When a-Zn0.9Y0.1O0.64N0.27 on top of GaN is calculated with r2SCAN with hybrid band edges (remark: a learned potential made the glass; this method failed a lab check: barrier for electrons), the electron barrier is -0.863 eV.
When Pnma Pt2Ge3(100) on P4/nmm NaMgAs(101) is calculated with r2SCAN+rVV10 with HSE06 band edges (remark: this method failed a lab check: a barrier's change between two metals on one substrate), the electron barrier is 0.81 eV and the hole barrier is 0.94 eV.
When Pna21 BeSiN2(010) on P212121 Ag2SiO3(010) is calculated with r2SCAN+rVV10, the work of separation is 1.62 J/m², the shortest distance across is 1.66 Å and the interface dipole is -0.02 eV.
We ran r2SCAN+rVV10 with HSE06 band edges on the TiRu(111)/La2TiO5(001) interface (remark: this method failed a lab check: a barrier's change between two metals on one substrate) and found that its electron barrier is 1.21 eV and its hole barrier is 3.89 eV.
When the Ir(001)/Al2O3(01−12) (corundum structure) interface is calculated with r2SCAN+rVV10, the spacing is 2.05 Å.
When the a-Al2O3–largely disordered BaIr interface, interfacial oxygen 4.5 nm⁻² is calculated with r2SCAN (remark: a learned potential made the glass; this method failed its lab check), the effective work function is 3.395 eV.
When the tetragonal MoO2(101)/Nb2O5(100) interface is calculated with r2SCAN+rVV10 (remark: this method failed a lab check: work of separation), the work of separation is 2.68 J/m².
We ran r2SCAN+rVV10 on the Ni2Si(101)/LaGa2(0001) interface and found that its work of separation is 3.00 J/m², its shortest distance across is 2.58 Å and its contact potential is 1.56 eV.
When the Si(110)/CuAlSe2(110) interface is calculated with r2SCAN+rVV10, the work of separation is 1.90 J/m², the shortest distance across is 2.24 Å and the interface dipole is 0.32 eV.
When the MgAl2O4(111)/ZrCl2(0001) interface is calculated with r2SCAN+rVV10, the work of separation is 0.51 J/m², the shortest distance across is 2.32 Å and the interface dipole is 0.53 eV.
We ran r2SCAN+rVV10 on the LaOF(001)/FeAs2(101) interface and found that its work of separation is 0.93 J/m², its shortest distance across is 2.05 Å and its interface dipole is -0.03 eV.
We ran r2SCAN on the a-HfO2–largely disordered AgAl interface, interfacial oxygen 7 nm⁻² (remark: a learned potential made the glass; this method failed its lab check) and found that its effective work function is 3.802 eV.
We ran r2SCAN on the a-ZrO2–largely disordered Lu3Pd interface, interfacial oxygen 2 nm⁻² (remark: a learned potential made the glass; this method failed its lab check) and found that its effective work function is 3.342 eV.
When the SiGe(100)/Nb5Sb4 interface is calculated with r2SCAN, the interface energy is 0.93 J/m².
We ran r2SCAN with HSE06 band edges on TiSi2 on AlGaN2(10-10) (remark: this method failed its lab check) and found that its electron barrier is 0.84 eV and its hole barrier is 3.34 eV.
We ran r2SCAN on a-Ta0.8La0.2O1.97N0.22 on top of monolayer WSe2 (remark: a learned potential made the glass; this method failed its lab check) and found that its insulator density is 7.206 g/cm³ and its insulator's optical permittivity is 4.262.
We ran r2SCAN on Ga_Ge or Ga_Si at the SiO2/Si0.75Ge0.25(001) interface (sheet concentration of 0.83×10¹⁴ atoms/cm²) (remark: a nearly equal site gives another shift; an idealized interface; this method failed its lab check) and found that its segregation energy (from the interior of Si0.75Ge0.25) is -0.04 eV.
We ran r2SCAN+rVV10 on Cmcm TiSi2(010) on P63/mmc AlTi4N3(0001) and found that its work of separation is 5.13 J/m², its shortest distance across is 2.58 Å and its contact potential is 0.38 eV.
We ran r2SCAN+rVV10 on the CoPt(001)/Ca3WO6(010) interface and found that its shortest distance across is 1.91 Å and its interface dipole is 0.89 eV.
We ran r2SCAN with HSE06 band edges on the AlGaN2(0001)/Pt3Si interface (remark: this method failed its lab check) and found that its electron barrier is 2.26 eV and its hole barrier is 1.92 eV.
We ran r2SCAN with HSE06's opening on amorphous SiO2/largely crystalline HfO2 with an oxide layer of 50% Al and 50% Ga (remark: a learned potential made the glass) and found that its calculated slab gap is 4.886 eV.
We ran r2SCAN+rVV10 with HSE06 band edges on I4/mcm TiSb2(101) on P63/mmc SrAgP(10-10) (remark: this method failed a lab check: a barrier's change between two metals on one substrate) and found that its electron barrier is 1.02 eV and its hole barrier is -0.08 eV.
We ran r2SCAN+rVV10 on the Bi(0001)/SrSnO3(001) (orthorhombic perovskite type) interface (remark: this method failed a lab check: a work of adhesion's change between two substrates) and found that its work of separation is 0.52 J/m², its work of adhesion (at most twice the metal's surface energy) is 0.52 J/m² and its contact angle is 49 degrees.
When ZnSe/Hg0.125Mg0.875S on GaAs(001) is calculated with HSE06 with spin–orbit coupling, the electron barrier from the first layer into the second is -0.067 eV, the hole barrier from the first layer into the second is 1.164 eV, the calculated first layer's gap is 2.318 eV and the calculated second layer's gap is 3.415 eV.